Calculated properties

Compound; Symmetry; Case; Functional; Result
Ga4As3Bi; No. 215; -; DFT (PBEsol); lowest optical phonon at the zone centre (negative if imaginary) 51.81 cm⁻¹
Se5S3; P1; -; M05-2X; computed smallest direct gap 4.982 eV
Ba2SrV2O8; No. 166; -; AK13; hole mass (harmonic mean over directions) 3.272 m_e
HfNi5Al4; No. 123; -; r²SCAN+rVV10; formation energy -0.60 eV per atom
SrLi2SiTe4; No. 23; -; DFT (PBEsol); computed smallest direct gap 0.446 eV
Mg3SnO; No. 221; in the unit cell of Mg3GeO; DFT (r2SCAN); "mean distance to the nearest neighbour 2.273 Å; mean distance from the Sn site to its 12 nearest neighbours 2.969 Å"
Sc3S4; I4/mmm; +1.6% biaxial strain in the (100) plane; DFT (r2SCAN); volume 20.2 Å³ per atom
magnesium germanium phosphide; No. 33; -; vdW-DF-cx; volume 22.7 Å³ per atom
MgZrIrIn; No. 216; -3% [110] uniaxial strain; TM; volume 17.6 Å³ per atom
HgZn4STe4; No. 160; -; hybrid DFT (HSE06); formation energy -0.55 eV per atom
InAlWO6; P-31c; +3% biaxial strain in the (0001) plane; r²SCAN+D3(BJ)-ATM; "energy relative to the unstrained cell 23.41 meV/atom; mean in-plane stress, positive in tension 11.18 GPa"
β-diniobium carbide; No. 162; -; PET-OMAD-S (machine-learned potential); volume 13.8 Å³ per atom
Ta3Nb3Ru2; No. 107; -; DFT (PBEsol); volume 16.5 Å³ per atom
MgCdSe2; P-4m2; -; rVV10+SOC; formation energy -0.91 eV per atom
tungsten aluminum boride MAB phase; -; -; r²SCAN+SOC; volume 11.5 Å³ per atom
Sn2ZrF8; No. 12; -; hybrid DFT (HSE06); computed band gap 4.96 eV